Simulation summary

We ran DFT-r2SCAN on tetragonal TaN [I4$_1$md] (+0.8% biaxial strain in the (001) plane) and found that its strain normal to the (001) plane is -0.354 %.